Calculated properties

Calculations on CdHg2La (No. 225) (with the lattice vectors of LaHg2Tl) with PBEsol (remark: doubtful) yield a density of states within about 0.2 eV of the Fermi energy of 0.414 states/eV per atom and a ⟨v_F⟩ of 8.921 10⁵ m/s.

With PBEsol, we obtain for Au2Cu (No. 69) (ordered, space group I4/mmm) an imaginary refractive index (589 nm) of 3.082 and an imaginary refractive index (193 nm) of 1.523.

With LDA, we obtain for hexagonal NiS (biaxially strained by -0.75% in the (0001) plane) (remark: doubtful) a ⟨v_F⟩ of 3.796 10⁵ m/s.

Calculations on Lu3Sb4Sc (No. 221) (+1.5% uniaxial strain parallel to [111]) with rMS-RPBEl yield a mean atomic volume of 27.5 Å3/atom.

Calculations on Ni2Pd4Co3In3 (P3m1) with PBEsol yield a calculated band gap of 0.00 eV.

With Stillinger-Weber (force field), we obtain for CdHgSe5Zn3 (No. 44) (biaxially strained by +3% in the (001) plane) a mean atomic volume of 25.4 Å3/atom.

Calculations on zinc-blende GaN (-0.8% uniaxial strain parallel to [110]) with Stillinger-Weber (force field) yield a strain energy per atom of 0.646 meV atom⁻¹ and a uniaxial normal stress (compression negative) of -2.289 GPa.

With PET-OMAD-S (machine-learned potential), we obtain for CuCo2Al3 (I4/mmm) (+4.5% shear strain between [100] and [001]) a strain energy per atom of 9.432 meV atom⁻¹ and a shear stress τ of 5.727 GPa.

Calculations on Ge2NbSi4W2 (No. 42) with HSE06 yield a density of states within about 0.2 eV of the Fermi energy of 0.237 states/eV per atom.

Calculations on Cr4Al3 (I4/mmm) with PBEsol+DMFT yield a largest long-lived d-shell local moment in the paramagnetic state of 0.657 μ_B, a largest instantaneous d-shell moment m_inst of 2.153 μ_B and a quasi-particle mass in units of the bare band mass of 1.581.

With optB86b-vdW, we obtain for Ge2V (No. 62) a density of states within about 0.4 eV of the Fermi energy of 0.724 states/eV per atom.

With HSE06+D3, we obtain for C8H8Cl4 (No. 14) a ρ_calc of 1.623 g/cm³, an average distance from each atom to its closest neighbor of 1.264 Å, an a of 6.547 Å, a lattice constant b of 12.04 Å, a cell length c of 8.227 Å and a lattice angle β of the conventional cell of 129.1 degrees.

With HSE06+D3(BJ), we obtain for S4SeSn3Te (No. 156) a calculated band gap of 0.00 eV.

Calculations on Ni2Pd3RuSi3 (No. 38) with BEEF-vdW yield an E_f of -0.53 eV atom⁻¹.

Calculations on CdH2 (No. 60) with PBEsol yield a mean atomic volume of 11.3 Å3/atom.

With PET-OMat-S (machine-learned potential), we obtain for AgAuCu2In2 (No. 156) a mean atomic volume of 17.4 Å3/atom.

With HSE06, we obtain for Hf4Zr2FeAs2 (Amm2) (-2% uniaxial strain along [010]) a mean atomic volume of 18.7 Å3/atom.

Calculations on Tl2PbMo2O8 (R-3m) with revTPSS (remark: doubtful) yield a harmonic mean of the directional hole effective masses of 1.275 m_e.

With LDA, we obtain for hexachlorobenzene (C6Cl6) (remark: doubtful) a harmonic mean of the directional hole effective masses of 3.471 m_e.

Calculations on BiHInK (No. 156) with LDA (remark: without LO-TO splitting) yield an ω_max(Γ) of 1396 1/cm.

With r2SCAN+D3(BJ), we obtain for S8Ta2VW (No. 44) (at 1.5 gigapascals) a mean atomic volume of 18.0 Å3/atom.

With PET-OMat-S (machine-learned potential), we obtain for V3IrRh (Cmcm) a polycrystalline transverse sound velocity of 2.551 km/s and an elastic-constant Debye temperature T_D of 355.4 K.

With PBEsol, we obtain for GeO8Si2Ti (No. 143) an E_f of -2.60 eV atom⁻¹.

With LDA+U, we obtain for NiO6SeSr2 (No. 87) (remark: not the ground state) a total magnetic moment per atom of 0.20 μB per atom.